SOGGA predicts that Hf3NbC4 (Cmmm) has an average volume per atom of 11.8 Å3/atom.

WC gives SrPd2Pt2Ag (Imm2) an electronic density of states near the Fermi level (within about 0.2 eV) of 0.612 states/eV per atom.

r2SCAN+D4 gives AlSbO4 (P3121) (using the AlAsO4 cell parameters) a calculated E_gap of 3.35 eV.

GGA-PBEsol predicts that InGaPSb (P3m1) (+4.5% shear strain between [0001] and [1-100]) has a strain energy per atom of 3.982 meV/atom and a shear stress τ of 1.055 GPa.